At the r2SCAN level, Ti2Co3Si2 [R3m] shows a minimum Ti–Co interatomic distance of 2.36 Å and a minimum Co–Si interatomic distance of 2.39 Å.

At the r2SCAN+rVV10 level, rhombohedral Li₃Mg₅GeBi₃ [R3m] shows an average volume per atom of 24.5 Å³/atom.

According to r2SCAN, tetragonal ErFe₄Ge₂ [P4₂/mnm] has an EFG tensor eigenvalue Vzz for Fe of 0.70 ×10²¹ V/m², a η of the EFG at Fe of 0.87, an EFG tensor eigenvalue Vzz for Ge of -1.62 ×10²¹ V/m², a η of the EFG at Ge of 0.11, a Ge NQCC (absolute value) of 7.66 MHz and a max. NQR freq. (Ge) of 1.28 MHz.

At the r2SCAN level, Ba3EuRu2O9 [P63/mmc] shows a number of 4d electrons per ruthenium atom in filled states of 5.6, an EF-referenced center of mass of the occupied Ru 4d partial DOS of -4.84 eV, a number of 2p electrons per oxygen atom in filled states of 4.9 and an EF-referenced center of mass of the occupied O 2p partial DOS of -3.78 eV.